underdense amorphous InGaZnO4 of density 5.53 g/cm³, Ga atom (bonded to 4 O at 1.79 to 1.86 Å), pristine, quenched model 7; r2SCAN (remark: such values missed their lab check; a learned potential made the glass; the sign means little, as η is near 1); gallium-71 quadrupolar coupling C_Q 18.5 MHz; quadrupolar asymmetry 0.93